{"compound": "Mg3ZrAg2", "space_group": "P4/mmm", "method": "DFT (r2SCAN)", "mean Mg Bader volume [Å^3]": 7.2, "mean Zr Bader volume [Å^3]": 35.0, "mean Ag Bader volume [Å^3]": 30.4}